Crystal	Space group	System	Functional	Remark	Result
BeCuO2	P42/mmc, no. 131	temperature: 300, grain: 20	Boltzmann equation in r²SCAN+U	without scattering by spins	r2SCAN+U BTE lattice thermal conductivity κ_lat at 300 K, averaged over x, y and z 70.65 W m-1 K-1; minimum over directions of the lattice thermal conductivity κl at 300 K from Boltzmann transport using r2SCAN with a Hubbard U correction 44.19 W m-1 K-1; κ_lat anisotropy ratio (max/min) at 300 K from BTE calculations using r2SCAN with a Hubbard U correction 1.90; average lattice thermal conductivity at 300 K for a grain size of 20 nm (r2SCAN+U) 18.9 W m-1 K-1
Ni5Ba6O15	R32, no. 155	temperature: 300	Boltzmann equation in r²SCAN+U	without scattering by spins	r2SCAN+U BTE lattice thermal conductivity κ_lat at 300 K, averaged over x, y and z 2.12 W m-1 K-1; minimum over directions of the lattice thermal conductivity κl at 300 K from Boltzmann transport using r2SCAN with a Hubbard U correction 1.90 W m-1 K-1; κ_lat anisotropy ratio (max/min) at 300 K from BTE calculations using r2SCAN with a Hubbard U correction 1.34
FeMn2KO6	C2/m, no. 12	temperature: 300	Boltzmann equation in r²SCAN+U	without scattering by spins	r2SCAN+U BTE lattice thermal conductivity κ_lat at 300 K, averaged over x, y and z 10.78 W m-1 K-1; lattice thermal conductivity along the least conductive direction at 300 K (r2SCAN+U) 1.73 W m-1 K-1; κ_lat anisotropy (most conductive over least conductive direction) at T = 300 K calculated with r2SCAN+U 8.8
MnMg3O4	R-3m, no. 166	temperature: 300	Boltzmann equation in r²SCAN+U	without scattering by spins	r2SCAN+U BTE lattice thermal conductivity κ_lat at 300 K, averaged over x, y and z 16.39 W m-1 K-1; lattice thermal conductivity along the least conductive direction at 300 K (r2SCAN+U) 12 W m-1 K-1; κ_lat anisotropy ratio (max/min) at 300 K from BTE calculations using r2SCAN with a Hubbard U correction 1.55
Co6CaO12	C2/m, no. 12	temperature: 300	Boltzmann equation in r²SCAN+U	without scattering by spins	r2SCAN+U BTE lattice thermal conductivity κ_lat at 300 K, averaged over x, y and z 28.96 W m-1 K-1; lattice thermal conductivity along the least conductive direction at 300 K (r2SCAN+U) 3.37 W m-1 K-1; κ_lat anisotropy (most conductive over least conductive direction) at T = 300 K calculated with r2SCAN+U 13.8
VPtF8	Pmna, no. 53	temperature: 300	Boltzmann equation in r²SCAN+U+rVV10	without scattering by spins	r2SCAN+U BTE lattice thermal conductivity κ_lat at 300 K, averaged over x, y and z 4.62 W m-1 K-1
CaCu2O4	Pbcm	temperature: 300, grain: 50	Boltzmann equation in r²SCAN+U	-	r2SCAN+U BTE lattice thermal conductivity κ_lat at 300 K, averaged over x, y and z 9.18 W m-1 K-1; minimum over directions of the lattice thermal conductivity κl at 300 K from Boltzmann transport using r2SCAN with a Hubbard U correction 6.42 W m-1 K-1; κ_lat anisotropy ratio (max/min) at 300 K from BTE calculations using r2SCAN with a Hubbard U correction 2.08; average phonon linewidth-to-frequency ratio at 300 K from the Boltzmann transport equation with r2SCAN+U 1.11 %; coherence fraction κC/κL at 300 K (r2SCAN+U, BTE) 4.81 %; average lattice thermal conductivity at 300 K for a grain size of 50 nm (r2SCAN+U) 5.2 W m-1 K-1
Cu2AsO4	P-1, no. 2	temperature: 300	Boltzmann equation in r²SCAN+U	without scattering by spins	r2SCAN+U BTE lattice thermal conductivity κ_lat at 300 K, averaged over x, y and z 1.07 W m-1 K-1; minimum over directions of the lattice thermal conductivity κl at 300 K from Boltzmann transport using r2SCAN with a Hubbard U correction 0.81 W m-1 K-1; κ_lat anisotropy ratio (max/min) at 300 K from BTE calculations using r2SCAN with a Hubbard U correction 1.77
Tl2Ni2S3O12 langbeinite	-	temperature: 300	Boltzmann equation in r²SCAN+U	without scattering by spins	r2SCAN+U BTE lattice thermal conductivity κ_lat at 300 K, averaged over x, y and z 0.83 W m-1 K-1; minimum over directions of the lattice thermal conductivity κl at 300 K from Boltzmann transport using r2SCAN with a Hubbard U correction 0.83 W m-1 K-1; κ_lat anisotropy ratio (max/min) at 300 K from BTE calculations using r2SCAN with a Hubbard U correction 1.00
MoO3	P63/m, no. 176	temperature: 300	Boltzmann equation in r²SCAN+U	-	r2SCAN+U BTE lattice thermal conductivity κ_lat at 300 K, averaged over x, y and z 4.19 W m-1 K-1; lattice thermal conductivity along the least conductive direction at 300 K (r2SCAN+U) 1.64 W m-1 K-1; κ_lat anisotropy (most conductive over least conductive direction) at T = 300 K calculated with r2SCAN+U 5.7; r2SCAN+U average phonon linewidth-to-frequency ratio at 300 K 2.2 %; coherence fraction κC/κL at 300 K (r2SCAN+U, BTE) 5.88 %
UCuBa2O6	I4/m, no. 87	temperature: 300	Boltzmann equation in r²SCAN+U	without scattering by spins	r2SCAN+U BTE lattice thermal conductivity κ_lat at 300 K, averaged over x, y and z 2.16 W m-1 K-1; lattice thermal conductivity along the least conductive direction at 300 K (r2SCAN+U) 1.88 W m-1 K-1; κ_lat anisotropy (most conductive over least conductive direction) at T = 300 K calculated with r2SCAN+U 1.2
CuSr2TeO6	I4/m, no. 87	temperature: 300	Boltzmann equation in r²SCAN+U	without scattering by spins	r2SCAN+U BTE lattice thermal conductivity κ_lat at 300 K, averaged over x, y and z 2.85 W m-1 K-1; lattice thermal conductivity along the least conductive direction at 300 K (r2SCAN+U) 2.43 W m-1 K-1; κ_lat anisotropy (most conductive over least conductive direction) at T = 300 K calculated with r2SCAN+U 1.3
In2Ni2O7	Fd-3m, no. 227	temperature: 300	Boltzmann equation in r²SCAN+U	-	r2SCAN+U BTE lattice thermal conductivity κ_lat at 300 K, averaged over x, y and z 7.56 W m-1 K-1; minimum over directions of the lattice thermal conductivity κl at 300 K from Boltzmann transport using r2SCAN with a Hubbard U correction 7.56 W m-1 K-1; κ_lat anisotropy ratio (max/min) at 300 K from BTE calculations using r2SCAN with a Hubbard U correction 1.00; average phonon linewidth-to-frequency ratio at 300 K from the Boltzmann transport equation with r2SCAN+U 2.07 %; coherence fraction κC/κL at 300 K (r2SCAN+U, BTE) 9.67 %
ThCrAsO6	P-31c, no. 163	temperature: 300	Boltzmann equation in r²SCAN+U	without scattering by spins	r2SCAN+U BTE lattice thermal conductivity κ_lat at 300 K, averaged over x, y and z 10.03 W m-1 K-1; lattice thermal conductivity along the least conductive direction at 300 K (r2SCAN+U) 9.40 W m-1 K-1; κ_lat anisotropy ratio (max/min) at 300 K from BTE calculations using r2SCAN with a Hubbard U correction 1.10
Cu2SrO4	Fmmm, no. 69	temperature: 300	Boltzmann equation in r²SCAN+U	-	r2SCAN+U BTE lattice thermal conductivity κ_lat at 300 K, averaged over x, y and z 13.95 W m-1 K-1; lattice thermal conductivity along the least conductive direction at 300 K (r2SCAN+U) 4.89 W m-1 K-1; κ_lat anisotropy (most conductive over least conductive direction) at T = 300 K calculated with r2SCAN+U 6.3; r2SCAN+U average phonon linewidth-to-frequency ratio at 300 K 1.7 %; coherence fraction κC/κL at 300 K (r2SCAN+U, BTE) 2.46 %
CdMnAlF7	P21/m	temperature: 300	Boltzmann equation in r²SCAN+U	without scattering by spins	r2SCAN+U BTE lattice thermal conductivity κ_lat at 300 K, averaged over x, y and z 2.15 W m-1 K-1; lattice thermal conductivity along the least conductive direction at 300 K (r2SCAN+U) 1.55 W m-1 K-1; κ_lat anisotropy (most conductive over least conductive direction) at T = 300 K calculated with r2SCAN+U 1.8